Computed values

Compound  Case  Method  Remark  Result
extra Mo atom in organosilicate glass (SiCOH), CH2 bridge fraction 25%  in charge state 0, mean value across supercells  DFT-r2SCAN  the glass is a bond-switching model  Mo Bader charge, initial configuration of migration 1.21 e
Mo interstitial in a-ZrO2  in charge state 0, mean value across supercells  DFT-r2SCAN  a learned potential made the glass; an electronic state is unsure  Bader net charge q_B of Mo at the top of the migration barrier 0.99 e; total spin magnetic moment at the top of the migration barrier 0.7 μ_B; NN distance of Mo (migration transition state, TS) 1.96 Å; deformation energy of the glass at the diffusion transition state 4.04 eV
uncovered (111) face of rhodium  Mo atom (in Cl2MoO; bonded to O and 2 Cl, and to 2 Rh of the surface) of reacted MoOCl4 (split into Cl2MoO (on Rh) and 2 × Cl (on Rh)), at a coverage of 1.01/nm²  r2SCAN on r2SCAN+rVV10 geometries  other products may be lower  Bader effective charge of molybdenum in the ground state 1.76 e; final-state partial charge on Mo from Bader analysis, including the charge of the core hole 1.31 e; Bader electron gain ΔN of the adsorbate in response to core ionization (overestimates the transferred charge) 1.23
Mo(110) surface with a 1/2 ML (2×1) oxygen overlayer in threefold sites  surface Mo atom (bonded to O and 10 Mo, and to F of the adsorbate; 1.2 Å below the adsorbate-free surface's top heavy atom; one of 3 alike) beside reacted ClF3 (split into Cl (on Mo) and 3 × F (on Mo)), at a coverage of 0.89/nm²  r2SCAN on r2SCAN+rVV10 geometries  other products may be lower  Bader effective charge of molybdenum in the ground state 0.56 e; final-state partial charge on Mo from Bader analysis, including the charge of the core hole 0.12 e; initial-state ΔBE(Mo 3d5/2) range across like atoms (max − min) 0.18 eV